DFT results

crystal, symmetry, system, functional, remark, result
polar orthorhombic (Pca21) ZrO2, -, "clamped to the polar phase's (111) plane at +1% biaxial strain, in its own lowest orientation", r2SCAN, not checked against measurements, shortest pseudocubic lattice parameter 5.091 Å; middle pseudocubic lattice parameter 5.113 Å; largest pseudocubic lattice parameter 5.312 Å
In₂O₃ in the amorphous phase, -, "In atom (bonded to 5 O; 3.55 Å from the defect) at interstitial H (charge -1; as a hydroxyl; nearest metals In at 2.6 Å, In at 2.7 Å, In at 2.8 Å, In at 2.9 Å and In at 2.9 Å)", r2SCAN, "not checked against measurements; a learned potential made the glass; it may ionize in a larger cell; metals trap two of the electrons, and in HSE06 such forms are almost never as stable as charge +1; includes a lasting rearrangement of the glass; without the cell's charged background, about 0.2 eV higher per unit of positive charge; with the core hole its sign may differ", initial-state In 1s core-level binding energy shift relative to the In average in the defect-free film 0.15 eV; initial-state chemical shift of the In 1s XPS binding energy from the same atom's defect-free value -0.10 eV
CuAl₂ (copper dialuminide), "I4/mcm, No. 140", "isolated 3.96 nm thick (110) slab, 37 atomic planes, both surfaces truncated at the Al plane 1.35 Å above the next Al plane, current in the [001] direction at 300 K, site-projected within atomic spheres", r2SCAN, -, fraction of the ballistic conductance carried by layer 19 from the top (Cu) 6.0 %
corundum (aluminum(III) oxide), -, "Ga substituting for Al (GaAl), charge -1, spin 1/2, about C3 symmetry, nucleus: O with 3 Al at 1.81 to 1.92 Å, 2.26 Å from the atom with the most spin, mean of 3 alike", HSE06, this charge is never the stable one, ¹⁷O principal hyperfine coupling constant (smallest in magnitude) -47.6 MHz; intermediate-magnitude principal value of the ¹⁷O hyperfine tensor -47.6 MHz; principal component of A(¹⁷O) with the largest absolute value -63.9 MHz; core-polarization contribution to the ¹⁷O isotropic hyperfine coupling constant 3.45 MHz
Hf0.5Zr0.5O2/SiO2 on Si(001), -, Si atom (bonded to 4 O at 1.62 to 1.64 Å; 1.8 Å into the amorphous SiO2 from the Si/SiO2 interface at the channel's upper face) in a stack, PBEsol ΔSCF on HSE06 geometries, atoms' shifts narrowly missed their lab check; one small model of the interface; the frozen core made Si's shifts 12% too large in test molecules; includes this model's interface dipole, "Si 2p chemical shift from the average binding energy in the bulk-like region of the elemental Si 3.41 eV; Si 2p binding energy shift without final-state screening, measured from the average line inside the silicon 1.54 eV; electronic relaxation contribution to the Si 2p BE shift from the average over interior atoms of the silicon layer 1.87 eV"
the Σ9 (11 11 -1)/(-1-11)[1-10] asymmetric tilt grain boundary in fcc Al, -, -, r2SCAN, -, distance from the centre of the largest interstitial void to the nearest atomic nucleus 2.22 Å
gas-phase reaction Zn(tBu)2 → ZnH(tBu) + Me2C=CH2, -, -, ωB97M-V//PBE0-D3(BJ), not checked against measurements, reaction enthalpy at 298 K 67.7 kJ/mol; ΔG_r at 298 K and 1 bar 18 kJ/mol; ΔG_r at 500 K and 1 bar -18 kJ/mol; ΔG_r at 700 K and 1 bar -54 kJ/mol
amorphous In-Ga mixed oxide with a molar In-to-Ga ratio of 2:1, -, "In atom (neighbours O at 2.08, 2.08, 2.14, 2.23 and 2.24 Å; nearest metal Ga at 2.93 Å; 4.87 Å from the defect) at an O vacancy (charge +1; the missing O was bonded to 4 In; nearest metals In at 2.1 Å, In at 2.2 Å, In at 2.3 Å, In at 2.7 Å and Ga at 3.6 Å)", HSE06 on r2SCAN geometries, not checked against measurements; a learned potential made the glass; this method's Ga and In couplings were 30 to 70% too small in two measured radicals; the isotropic part lacks core polarization; this form is never the stable one in HSE06, ¹¹⁵In Fermi contact hyperfine coupling 82.6 MHz; principal value of A(¹¹⁵In) with the smallest magnitude 79.8 MHz; ¹¹⁵In A-tensor principal value (middle by absolute value) 79.9 MHz; A_max(¹¹⁵In) (hyperfine principal value of largest magnitude) 88.2 MHz
regular Hf–O bond near the interface between amorphous InGaZn₄O₇ and amorphous HfO₂ on top of it, -, "0.9 Å into the amorphous HfO2 from interface 1, total charge 0, reaction: Hf-O + H2 → Hf-H + H-O", HISS + transition-state theory with a kT/h prefactor, one path at one site in one model; the reactants have a lower arrangement; not checked against measurements, "log10 k_f (k_f in s⁻¹, ZPE-corrected) at 125 °C 10.5; log10 k_f (k_f in s⁻¹, ZPE-corrected) at 400 °C 11.7"
dissociation step *Al(CH₃)₃ → *Al(CH₃)₂ + *CH₃ on the (110) facet of NiAl terminated by both Al and Ni, -, -, r2SCAN+rVV10//rev-vdW-DF2, this method puts whole depositions too far uphill, "reaction energy E_rxn, non-interacting separate adsorbates -0.26 eV"
gas-phase dissociative electron attachment e⁻ + WOF4(OMe2) → WOF3(OMe2) + F⁻, -, -, PBE0-D3(BJ)//ωB97X-D3(BJ), not checked against measurements, thermodynamic threshold (T = 0 K) 1.82 eV
bond scission of adsorbed CH₃C(CH₂)CH₃ that gives CH₃C(CH₂)CH₂* and H* on ruthenium (0001), -, -, r2SCAN+rVV10//rev-vdW-DF2, not checked against measurements, "reaction energy E_rxn, non-interacting separate adsorbates -0.55 eV"
the aqueous cleavage of the Si-O bond of Si(OH)2F-OSi(OH)3 (a cluster model of SiO2) by OH⁻, -, "6 further explicit waters, etchant at 1 mol/L, associative path", ωB97M-V/C-PCM//B3LYP-D4, this method missed its lab check, "ΔG‡(25 °C, largest rise from reactants or any earlier minimum) 46.1 kJ/mol; log10(k_Eyring/s⁻¹) per bond at 25 °C with 1 mol/L etchant 4.7"
electron-attachment-induced cleavage of vapor-phase C₂F₅COF into neutral CF₂CF₂CFO and the atomic fluorine anion, -, parent molecule: pentafluoropropionyl fluoride, ωB97M-V//ωB97X-D3(BJ), not checked against measurements, thermodynamic threshold (T = 0 K) 2.00 eV
O at an interstitial site in amorphous In-Zn oxide (In:Zn = 5:1 at. ratio), -, "at a site where it rests at charge 0 as a peroxide ion, with O bonded to In at 2.19 Å, In at 2.26 Å, In at 2.37 Å, and O bonded to In at 2.18 Å, Zn at 2.20 Å, In at 2.23 Å", r2SCAN, "a learned potential made the glass; not checked against measurements, and a related check on crystals missed; the RPA puts such levels lower in energy; one site in one model", E_c − ε(0/2−) 0.42 eV
amorphous In-Ga-Zn oxide (In:Ga:Zn = 5:1:3), -, "Zn atom (neighbours O at 1.87, 1.94 and 2.02 Å; nearest metal Ga at 2.63 Å; 1.96 Å from the defect) at an O vacancy (charge +1; the missing O was bonded to 2 In, 1 Ga and 1 Zn; nearest metals Ga at 1.8 Å, Zn at 2.0 Å, In at 2.5 Å, In at 3.0 Å and Ga at 3.5 Å)", HSE06 on r2SCAN geometries, not checked against measurements; a learned potential made the glass; the isotropic part lacks core polarization; this form is never the stable one in HSE06, isotropic ⁶⁷Zn hyperfine coupling constant 138 MHz; principal value of A(⁶⁷Zn) with the smallest magnitude 124 MHz; principal ⁶⁷Zn HFCC (middle in magnitude) 129 MHz; ⁶⁷Zn HFC tensor principal value of greatest magnitude 162 MHz